Simulation summary

| Formula | Symmetry | Method | ΔE_f [eV atom⁻¹] | expt. |
|---|---|---|---|---|
| GaAlP2 | P3m1 | PBE | -0.52 | - |
| Li₆Cl₅I | Cmmm | PET-OMAD-S (machine-learned potential) | -1.74 | - |
| TiO₂ | P4₂/nmc | MS2 | -3.02 | TiO2 (phase not stated): formation enthalpy = -944.7 kJ/mol (298 K) |
| AlPd₂Si₂ | P-3m1 | PW91 | -0.34 | - |